First-principles data

According to r2SCAN meta-GGA, cubic Co-Be compound CoBe₃ in Pm3̄n, #223 has a formation energy per atom of 0.1 eV/atom.

According to r2SCAN+rVV10, monoclinic CoAuSe₂Br₄ in Cc, #9 has a formation energy per atom of -0.2 eV/atom.

At the DFT-LDA level, orthorhombic lithium rhodium titanium oxide LiRhTiO₄ in Pmc2₁, #26 shows a formation energy per atom of -2.3 eV/atom.

According to r2SCAN meta-GGA, monoclinic Li-Sm-Tl compound Li₄SmTl₃ in Cc, #9 has a formation energy per atom of -0.3 eV/atom.

According to DFT (PBE), SrMgO2 in P63/mmc has a formation energy per atom of -2.5 eV/atom.

Measurements on BeF2 (Fd-3m) find a formation enthalpy of -242 kcal/mol (β-cristobalite type, 298 K). According to r2SCAN meta-GGA, ideal beta-cristobalite beryllium difluoride has a formation energy per atom of -3.5 eV/atom.

At the DFT (PBE) level, tetragonal lithium indate shows a formation energy per atom of -1.7 eV/atom.

According to r2SCAN meta-GGA, CsCdSb in P63/mmc has a formation energy per atom of -0.5 eV/atom.

At the r2SCAN+rVV10 level, monoclinic cadmium manganese iodide CdMnI₄ in Cm, #8 shows a formation energy per atom of -0.7 eV/atom.

Measurements on ZnMoO4 (P-1) find a formation enthalpy of -1139.7 kJ/mol. According to r2SCAN meta-GGA, tetragonal zinc molybdenum oxide in I4̄, #82 has a formation energy per atom of -1.9 eV/atom.

At the r2SCAN+rVV10 level, tetragonal thorium lead carbide Th₆Pb₂C in I4/mmm, #139 shows a formation energy per atom of -0.2 eV/atom.

According to r2SCAN meta-GGA, tetragonal ruthenium germanide Ru₂Ge₃ in P4̄c2, #116 has a formation energy per atom of -0.3 eV/atom.

According to HSEsol, tetragonal cesium rubidium gold iodide CsRbAu₂I₆ in I4̄m2, #119 has a formation energy per atom of -0.8 eV/atom.

At the r2SCAN meta-GGA level, monoclinic Co-Pt-Ga compound Co₂Pt₄Ga in C2/m, #12 shows a formation energy per atom of -0.3 eV/atom.

According to r2SCAN meta-GGA, orthorhombic cesium sodium magnesium iodide CsNaMgI₄ in I222, #23 has a formation energy per atom of -1.4 eV/atom.

According to r2SCAN meta-GGA, LuCrFeSi2 in P4/nmm has a formation energy per atom of -0.5 eV/atom.

According to r2SCAN meta-GGA, tetragonal lanthanum nickel silicide LaNi₂Si₂ in I4/mmm, #139 has a formation energy per atom of -0.8 eV/atom.

According to r2SCAN meta-GGA, orthorhombic thallium gallium ditelluride in Pnma, #62 has a formation energy per atom of -0.4 eV/atom.

At the r2SCAN meta-GGA level, AgAuP3 in C2/m shows a formation energy per atom of -0.1 eV/atom.

At the r2SCAN+rVV10 level, monoclinic CuTeCl in C2, #5 shows a formation energy per atom of -0.4 eV/atom.

According to r2SCAN meta-GGA, orthorhombic titanium iron silicide TiFeSi in Pnma, #62 has a formation energy per atom of -0.6 eV/atom.

At the r2SCAN+rVV10 level, orthorhombic lithium scandium indium bromide Li₂ScInBr₆ in Cmc2₁, #36 shows a formation energy per atom of -1.6 eV/atom.

At the DFT (PBE) level, LaYSc2O6 in P21/m shows a formation energy per atom of -3.5 eV/atom.

At the r2SCAN+rVV10 level, rhombohedral CaZr₃Se₆Cl₂ in R3̄m, #166 shows a formation energy per atom of -1.9 eV/atom.